DFT results

Cu_4/SiO2(101) (α-cristobalite, 4.9 Si-CH3 nm⁻²), before reaction with the surface; r2SCAN+rVV10 (remark: this method missed its lab check; the flat form isn't level); energy of the heaped or upright form less the flat-lying form -0.22 eV
5-atom Bi nanocluster on Ru(0001) with O occupying 25% of the hcp hollows in a (2×2) superstructure, before reaction with the surface; r2SCAN+rVV10 (remark: this method missed its lab check; a larger cell may hold a lower, longer shape; the slab's magnetism may be an artefact); energy of the heaped or upright form less the flat-lying form 1.57 eV